- monoclinic Hg2Mg2BeSe3Te2 (space group Cm): DFT (PBEsol) bulk modulus B 47 GPa
- tetragonal ordered AlP0.25As0.75 (space group P-4m2), Si_P, sublattice concentration 1/4: DFT (PBEsol) (remark: doubtful) net magnetic moment of the simulation cell (spin only) 0.174 μ_B, largest local magnetic moment (spin contribution) 0.038 μ_B
- niobium gallium carbide MAX phase, Fe_Ga, dopant: Fe, 12.5%: rev-vdW-DF2 (remark: doubtful) net magnetic moment of the simulation cell (spin only) 2.326 μ_B
- Ta2InSe2S2 (space group Imm2), (100) surface, 6.8 Å film: TM (remark: doubtful: it includes the strain energy of another functional's geometry) specific surface energy 1.0 J/m^2
- tetragonal ordered Cd0.6Zn0.4S0.6Te0.4 (space group I-4m2), (100) surface plane, t_film = 6.3 Å: DFT-LDA (remark: doubtful: it includes the strain energy of another functional's geometry) specific surface energy 0.5 J/m^2
- triclinic ZrSe2Br2 (space group P-1), free-standing 2D crystal, 2-layer: HSE06+D3 mean nearest-neighbour (NN) spacing 2.558 angstrom, out-of-plane distance between the outermost atoms 11.08 angstrom, mean interlayer distance 6.830 angstrom
- hexagonal Ta3B2As (space group P63/mmc): DFT (r2SCAN) density of states N(E) averaged over approximately EF ± 0.4 eV 0.199 states/eV per atom
- rhombohedral In5Sn (space group R32): SevenNet-l3i5 (machine-learned potential) (remark: doubtful: it relaxed to a cell whose proportions differ from the given one's by over 8%) formation energy 0.0 eV/atom
- monoclinic ordered Sn0.125Ge0.8125Si0.0625 (space group Cm), neutral Ge_i, cell size N_atoms = 32: AM05 density of states N(E) averaged over approximately EF ± 0.4 eV 0.137 states/eV per atom
- Fe3Co2Ni7 (space group C2): SevenNet-0 (machine-learned potential) (remark: without LO-TO splitting) highest-frequency Γ mode without LO–TO splitting 280 cm⁻¹
- BaWO4 (space group C2/c), Co substituting for W, 1 in 4: N12-SX (remark: doubtful) calculated largest energy gap near the Fermi level 2.276 eV
- wurtzite boron phosphide, Br_P, dopant: Br, 4.17%: hybrid DFT (HSE06) net magnetic moment of the simulation cell (spin only) 0.000 μ_B, largest local magnetic moment (spin contribution) 0.000 μ_B